{"compound": "olshanskyite (Ca2[B3O3(OH)6](OH)·3H2O)", "method": "r²SCAN", "elastic modulus c44 [GPa]": 25.6, "elastic modulus c55 [GPa]": 28.4, "elastic modulus c66 [GPa]": 26.9, "elastic modulus c14 [GPa]": -3.0, "elastic modulus c15 [GPa]": -9.1, "elastic modulus c16 [GPa]": -3.3}
{"compound": "Y2ZnCrO6", "space_group": "P-1", "method": "r²SCAN+U", "elastic modulus c44 [GPa]": 57.2, "elastic modulus c55 [GPa]": 73.4, "elastic modulus c66 [GPa]": 71.7, "elastic modulus c14 [GPa]": -22.4, "elastic modulus c15 [GPa]": -10.2, "elastic modulus c16 [GPa]": 24.2}
{"compound": "Y2Pd2Sn", "space_group": "Immm", "method": "r²SCAN", "elastic modulus c11 [GPa]": 156, "elastic modulus c12 [GPa]": 93.2, "elastic modulus c13 [GPa]": 72.7, "elastic modulus c22 [GPa]": 139, "elastic modulus c23 [GPa]": 66.4, "elastic modulus c33 [GPa]": 138}
{"compound": "arsenic(V) sulfide (As2S5)", "space_group": "C2/c", "method": "r²SCAN+rVV10", "elastic modulus c11 [GPa]": 37.2, "elastic modulus c12 [GPa]": 7.8, "elastic modulus c13 [GPa]": 10.4, "elastic modulus c22 [GPa]": 17.1, "elastic modulus c23 [GPa]": 7.3, "elastic modulus c33 [GPa]": 59.6}
{"compound": "Pd3Au2Ga2", "space_group": "C2/m", "method": "r²SCAN", "elastic modulus c11 [GPa]": 156, "elastic modulus c12 [GPa]": 151, "elastic modulus c13 [GPa]": 95.3, "elastic modulus c22 [GPa]": 207, "elastic modulus c23 [GPa]": 95.1, "elastic modulus c33 [GPa]": 184}
{"compound": "Ca2ScAlSe5", "space_group": "Cmc21", "method": "r²SCAN", "elastic modulus c11 [GPa]": 111, "elastic modulus c12 [GPa]": 25.9, "elastic modulus c13 [GPa]": 20.8, "elastic modulus c22 [GPa]": 74.4, "elastic modulus c23 [GPa]": 39.3, "elastic modulus c33 [GPa]": 55.2}
{"compound": "Hf2Zr2C3", "space_group": "C2/m", "method": "r²SCAN", "elastic modulus c46 [GPa]": 4.0}
{"compound": "MgCdSe2", "space_group": "Cm", "method": "r²SCAN+rVV10", "elastic modulus c11 [GPa]": 82.2, "elastic modulus c12 [GPa]": 34.8, "elastic modulus c13 [GPa]": 39.5, "elastic modulus c22 [GPa]": 78.7, "elastic modulus c23 [GPa]": 43.9, "elastic modulus c33 [GPa]": 72.0}